DFT results

Crystal  System  Theory  Remark  Ionization potential [eV]
Ge2SSe  sheet  LAK  doubtful  4.3
GeBiSbTe4  two-dimensional crystal, -1% biaxial strain in its plane  DFT-HSE06  doubtful  4.8
indium gallium sulfide (In5GaS6)  two-dimensional crystal  DFT-PBE  doubtful  6.4
SnSSe  two-dimensional crystal  DFT (LDA)  doubtful  6.2
Sb2SeTe2  two-dimensional crystal, -3% biaxial strain in its plane  DFT-PBEsol  doubtful  5.1
hafnium tin selenide (HfSn2Se6)  two-dimensional crystal, +1.5% biaxial strain in its plane  DFT-PBEsol  -  5.9
ordered Sn0.75Ge0.25S2  two-dimensional crystal, +3% uniaxial strain along a shortest lattice vector, other dimensions held  DFT-PBEsol  -  6.7
ordered HfSe1.5S0.5  two-dimensional crystal, -0.8% uniaxial strain along a shortest lattice vector  revTPSS  -  5.6